{"compound": "Ni3FeTe4", "space_group": "P-43m", "method": "r2SCAN", "⟨q_Bader⟩(Ni) [e]": 0.06, "⟨q_Bader⟩(Fe) [e]": 0.59, "⟨q_Bader⟩(Te) [e]": -0.19}
{"compound": "GaCrAsO6", "space_group": "P42nm", "method": "r2SCAN+U", "⟨q_Bader⟩(Ga) [e]": 2.07, "⟨q_Bader⟩(Cr) [e]": 2.12, "⟨q_Bader⟩(As) [e]": 2.91, "⟨q_Bader⟩(O) [e]": -1.18}
{"compound": "C10H9NO6Zn", "space_group": "P-1", "method": "r2SCAN+rVV10", "⟨q_Bader⟩(N) [e]": -1.17, "⟨q_Bader⟩(H) [e]": 0.22, "⟨q_Bader⟩(Zn) [e]": 1.40, "⟨q_Bader⟩(C) [e]": 0.53, "⟨q_Bader⟩(O) [e]": -1.27}
{"compound": "Zr4ZnGa", "space_group": "P4/mcc", "method": "r2SCAN", "⟨q_Bader⟩(Zr) [e]": 0.71, "⟨q_Bader⟩(Zn) [e]": -1.31, "⟨q_Bader⟩(Ga) [e]": -1.46}
{"compound": "YTa2Pd9", "space_group": "P4/mmm", "method": "r2SCAN", "⟨q_Bader⟩(Y) [e]": 1.73, "⟨q_Bader⟩(Ta) [e]": 1.55, "⟨q_Bader⟩(Pd) [e]": -0.54}
{"compound": "ZnPdBr6", "space_group": "C2/m", "method": "r2SCAN+rVV10", "⟨q_Bader⟩(Zn) [e]": 1.08, "⟨q_Bader⟩(Pd) [e]": 0.69, "⟨q_Bader⟩(Br) [e]": -0.30}
{"compound": "Dy3Ru4Al12", "space_group": "P63/mmc", "method": "r2SCAN", "⟨q_Bader⟩(Dy) [e]": 1.40, "⟨q_Bader⟩(Ru) [e]": -4.53, "⟨q_Bader⟩(Al) [e]": 1.16}
{"compound": "Y2CoF8", "space_group": "C2/m", "method": "r2SCAN+U", "⟨q_Bader⟩(Y) [e]": 2.42, "⟨q_Bader⟩(Co) [e]": 1.57, "⟨q_Bader⟩(F) [e]": -0.80}
{"compound": "USbTe", "space_group": "P4/nmm", "method": "r2SCAN+rVV10", "⟨q_Bader⟩(U) [e]": 1.60, "⟨q_Bader⟩(Sb) [e]": -0.54, "⟨q_Bader⟩(Te) [e]": -1.06}
{"compound": "Hf3FeN", "space_group": "Cmcm", "method": "r2SCAN", "⟨q_Bader⟩(Hf) [e]": 1.32, "⟨q_Bader⟩(Fe) [e]": -2.02, "⟨q_Bader⟩(N) [e]": -1.95}
{"compound": "La3Ga2Ge4", "space_group": "C2/m", "method": "r2SCAN", "⟨q_Bader⟩(La) [e]": 1.43, "⟨q_Bader⟩(Ga) [e]": -0.42, "⟨q_Bader⟩(Ge) [e]": -0.86}
{"compound": "Sc4TaCo5", "space_group": "P4/mmm", "method": "r2SCAN", "⟨q_Bader⟩(Sc) [e]": 1.44, "⟨q_Bader⟩(Ta) [e]": 0.95, "⟨q_Bader⟩(Co) [e]": -1.34}
{"compound": "Cs3Rb3SrI8", "space_group": "R-3m", "method": "r2SCAN+rVV10", "⟨q_Bader⟩(Cs) [e]": 0.82, "⟨q_Bader⟩(Rb) [e]": 0.83, "⟨q_Bader⟩(Sr) [e]": 1.55, "⟨q_Bader⟩(I) [e]": -0.81}
{"compound": "Ca2TiO4", "space_group": "Pnma", "method": "r2SCAN", "⟨q_Bader⟩(Ca) [e]": 1.60, "⟨q_Bader⟩(Ti) [e]": 2.18, "⟨q_Bader⟩(O) [e]": -1.34}
{"compound": "VCrIr6", "space_group": "P-6m2", "method": "r2SCAN", "⟨q_Bader⟩(V) [e]": 1.39, "⟨q_Bader⟩(Cr) [e]": 1.13, "⟨q_Bader⟩(Ir) [e]": -0.42}
{"compound": "Mn2CrV3(PO4)6", "space_group": "P1", "method": "r2SCAN+U", "⟨q_Bader⟩(Mn) [e]": 1.63, "⟨q_Bader⟩(Cr) [e]": 2.02, "⟨q_Bader⟩(V) [e]": 2.24, "⟨q_Bader⟩(P) [e]": 3.90, "⟨q_Bader⟩(O) [e]": -1.48}